1. freestanding (100)-oriented tetragonal HfO2 (P42/nmc) thin film with a thickness of 10 cation layers, indices defined for lattice constants 3.6, 3.6, 5.2 Å, nothing adsorbed: r²SCAN+rVV10 (remark: not checked against measurements; it may have no barrier to the lower form; only metastable) avg. bond length of surface O (CN = 2) 2.05 Å, average Bader charge of surface O_2c -1.26 e, avg. bond length of surface O (CN = 3) 2.15 Å, average Bader charge of surface O_3c -1.31 e